Calculated properties

monoclinic Cd5 Pd4 [C2/m, no. 12] was studied in r²SCAN, where its mean Cd-site bond distance (CN = 12) equals 2.918 Å.
monoclinic Al1 Cd1 Cu4 [C2/m, no. 12] was studied in GGA-PBEsol, where its mean Cd-site bond distance (CN = 12) equals 2.726 Å.